According to RPBE on rescaled r2SCAN geometries, a free-standing (110) slab, 1.9 nm thick, of RuAl [Pm-3m, No. 221] (9 atomic layers, with 7.9 H atoms/nm² adsorbed in an ordered layer on the top face, 300 K, current along [001]) (remark: not checked against measurements; a slightly lower magnetic state may exist) has a ballistic-limit G/W of 27.4 G₀/nm, an area-normalized ballistic conductance of 1.10 ×10¹⁵ S/m², a ballistic conductance per unit area relative to bulk of 0.889 and a conductivity relative to bulk at the same constant relaxation time of 0.690.